First-principles data

LAK on r²SCAN geometries predicts that SiGe (F-43m) with P on 1.56% of the Si sites (3.7×10²⁰ cm⁻³) (ordered alloy, periodic array of neutral dopants, at the undoped r2SCAN lattice, no spin-orbit coupling) (remark: the same calculation in HSE06 missed its lab check) has a computed change in Eg with doping (host-like valence edge to host-like conduction edge) of -0.014 eV.
transition-state theory on HSE06-D3(BJ)//r²SCAN+rVV10 predicts that HfCl4 adsorbed on a full inhibitor layer of 1,2,4-triazole (bound by triazole + NH2* → C2H2N3* + NH3; 3.4 per nm²), less one molecule per cell, on amorphous Si3N4 surface with 4.3 NH2 nm⁻² and 4.3 NH nm⁻² (at a gas pressure of 10 Pa, in a 1.16 nm² simulation cell) (remark: not checked against measurements; one patch of a glass that a learned potential made; the slab has a lower form; with estimated vibrations) has a base-10 logarithm of the equilibrium fractional coverage of the intact adsorbate at 250 °C, without reactions of 0.0.
r²SCAN + spin-orbit coupling gives FeSi-type AuBe (structure optimized with r2SCAN) a resistivity–mean free path product, constant-λ approximation of 15.0 ×10⁻¹⁶ Ω m².
r²SCAN+rVV10 predicts that the (10-10)-plane 180° domain wall of wz-MgSe (zigzag-type domain wall, IDB* configuration, strained biaxially by +3% transverse to the polar axis) (remark: not checked against measurements; small changes of the gap are unreliable) has a computed E_gap (of a single domain, on the supercell's k-mesh) of 2.96 eV, a computed E_gap (with the walls, on the supercell's k-mesh) of 2.93 eV, a VBM position relative to the single-domain VBM of 0.03 eV and a conduction band edge relative to a single domain's of 0.00 eV.